First-principles data

Calculations on molybdenum in Im-3m, no. 229 ([111] tensile deformation with full transverse and shear relaxation) with r2SCAN yield a distance between the Mo-Mo neighbours that the load stretches most (at 0% tensile strain) of 2.729 Å, a distance between the Mo-Mo neighbours that the load stretches most (at 1% tensile strain) of 2.756 Å, a distance between the Mo-Mo neighbours that the load stretches most (at 2.5% tensile strain) of 2.797 Å, a distance between the Mo-Mo neighbours that the load stretches most (at 5% tensile strain) of 2.866 Å, a distance between the Mo-Mo neighbours that the load stretches most (at 7.5% tensile strain) of 2.934 Å and a distance between the Mo-Mo neighbours that the load stretches most (at 10% tensile strain) of 3.002 Å.